{"formula": "a-InGaZnO₄ model prepared by cooling at 3 K/ps", "case": "Zn atom (bonded to 4 O at 1.96 to 2.12 Å), no defects, quench #3", "xc": "r2SCAN with semicore states", "remark": "such values missed their lab check; a learned potential made the glass", "⁶⁷Zn quadrupolar coupling constant C_Q [MHz]": 27.0}
{"formula": "diamond cubic Si", "sg": "Fd-3m", "case": "B on Si's site next to Ga on Si's site, charge -1, spin 1/2, about C3v symmetry, nucleus: Si with 4 Si at 2.36 to 2.37 Å, 5.77 Å from the atom with the most spin, mean of 3 alike", "xc": "PBEsol on HSE06 geometries", "remark": "probably depends on the cell's size", "Voronoi spin population of the atom [electrons]": 0.009}
{"formula": "amorphous SiO₂ with a methylated surface, used as a model of SiOCH, having 2.8 Si-CH₃ and 1.4 OH per square nanometer", "case": "reaction [C2H3O2]* + Ru(EtCp)2 → EtCp* + [C2H3O2]Ru(EtCp) (Ru(EtCp)2 = bis(ethylcyclopentadienyl)ruthenium) at a full inhibitor layer of acetic acid (bound by AcOH + OH* → C2H3O2* + H2O; 0.7 per nm²), cell footprint 1.45 nm²", "xc": "r2SCAN+rVV10", "remark": "not checked against measurements; one patch of a glass that a learned potential made; the slab may have a lower form", "reaction energy from the separated reactants to the separated products [eV]": 2.79}
{"formula": "β-Si3N4(0001) with 6.0 OH and 6.0 NH per nm²", "case": "MoCl5 adsorbed, 1.50 nm² cell", "xc": "HSE06-D3(BJ)//r2SCAN+rVV10", "remark": "not checked against measurements; includes a surface proton's move; the slab has a lower form", "molecular ΔE_ads (negative for binding) [eV]": -1.76}
{"formula": "an O vacancy with added 2 H near the interface of amorphous Al2O3 on amorphous InGa3Zn2O8", "case": "0.4 Å into the amorphous Al2O3 from interface 2", "xc": "HSE06", "remark": "one site in one model; a nearby site is lower; a lower state of another sort isn't counted; includes a wider rearrangement of the stack; not checked against measurements", "EB (positive = exothermic binding) from 2 atomic H, same charge 0 on both sides of the reaction [eV]": 4.97}
{"formula": "[Ni(C₂H₄N₄)(H₂O)₅]2+ cation in aqueous media", "case": "octahedral, triplet, ligand bound by 1 ring N, protonated at ring N; ligand, in any protonation state: 3-amino-1,2,4-triazole", "xc": "ωB97M-V/SMD//B3LYP-D4 with no outer waters", "ligand ring N–Ni Wiberg bond order": 0.24, "lowest Ni–O(H2O) WBI": 0.15, "maximum nickel–water bond order (Wiberg)": 0.16}
{"formula": "the gas-phase reaction Sc(NiPr2)3 → ScH(NiPr2)2 + iPrN=CMe2", "xc": "PBE0-D3(BJ)", "remark": "not checked against measurements", "heat of reaction at 298 K (ΔH, negative if exothermic) [kJ/mol]": 180.0, "ΔS(298 K, 1 bar) for the reaction [J/(mol K)]": 227}
{"formula": "deposition of molybdenum on Mo(110) by thermal ALD cycles of MoO₂(CH3COCHCOCH3)2/Si₂H₆", "case": "doses: 10 Pa for 2 s then 100 Pa for 10 s, with 5 s purges, acac: acetylacetonate", "xc": "a mean-field microkinetic model on RPBE//rev-vdW-DF2 (worse than guessing on published processes)", "remark": "this model missed its lab check; the model has no sink for the precursor's carbon, so any that stays limits growth; no growth of Mo, with solid MoSi2 favoured; that may be false, as this functional puts deposition too far uphill", "net growth per cycle (GPC) of Mo at 300 °C [atoms/nm²]": 0.00, "net growth per cycle (GPC) of Mo at 400 °C [atoms/nm²]": 0.00}